orthorhombic AlGaO3 [Pna21] / GGA-PBEsol / hydrogenic donor ionization energy E_D 28.14 meV / hydrogenic donor radius 18.2 angstrom / total (electronic + ionic) dielectric constant ε_0 for screening of a point charge 14.0
orthorhombic TiLuNaO4 [Pnma] / r²SCAN / calculated density 5.37 g cm⁻³ / E_compound − E_competing phases 12 meV/atom / cohesive energy 6.31 eV per atom
osmium (0001) held at 25 °C under a pressure of 100 Pa / RPBE / lowest energy of exchange with the subsurface layer 0.00 eV / E_a(O + H) 1.67 eV / E_a(OH + H) 0.80 eV
cubic Zn4B6O12S [I-43m] / r2SCAN+rVV10 / magnetic moment per atom 0.00 μB per atom